Simulation summary

Within DFT (r2SCAN), the (110) surface of LuCo2Sn (space group Fm-3m) (remark: on (110), next to Co and Lu) is found to have an energy of dissociatively adsorbed NH3 with adjacent fragments, using the r²SCAN functional of -1.56 eV. V2Ta3AgO13 (space group R-3c) was studied in r2SCAN+rVV10, where its volume equals 12.1 A^3/atom. CeBa2O4 (space group Pbam) was studied in DFT (r2SCAN), where its D_calc equals 6.12 g/cm³, its energy relative to competing phases equals -11 meV per atom and its cohesive energy per atom equals 6.02 eV per atom. Within DFT (r2SCAN), Tl2Mo2Sc3B8 (space group P-6m2) is found to have an E_form of -0.56 eV per atom. Within the study of a defect in HSE06 (with r2SCAN's lattice and size correction), N on O's site in KPdNb3O9 (space group Pnc2) is found to have a donor level below the CBM (HSE06) of 2.01 eV, a HSE06 defect acceptor level above the VBM of 0.83 eV and a deepest defect transition level measured from the nearer of the VBM and CBM (HSE06) of 0.83 eV. When Ag2S (β, acanthite, P21/c) is measured, the formation enthalpy is -7.6 kcal/mol, or -0.11 eV/atom. disilver sulfide (space group P212121) was studied in DFT (r2SCAN), where its E_form equals -0.10 eV per atom. Cu5AgGe5BO18 (space group P1) was studied in r2SCAN+U, where its bulk modulus B equals 70 GPa. BiMg2KTe (space group Pnma) was studied in r2SCAN+rVV10, where its bulk modulus B equals 26 GPa. TaHf2GaO8 (space group Imm2) was studied in hybrid DFT (HSE06), where its computed energy gap equals 4.48 eV. Within DFT (r2SCAN), the (0001) facet of AlTi3B4N2 (space group P63/mmc) is found to have an E_vac − EF of 4.29 eV. Be3ZnTe4 (space group Pmn21) was studied in DFT (r2SCAN), where its D_calc equals 5.21 g/cm³, its energy relative to competing phases equals 13 meV per atom and its cohesive energy per atom equals 3.22 eV per atom. Within DFT (r2SCAN), HgMo9B9 (space group Imma) is found to have a D_calc of 9.26 g/cm³, an energy relative to competing phases of 41 meV per atom, a cohesive energy per atom of 6.08 eV per atom and a density of states at the Fermi level of 0.30 per eV per atom.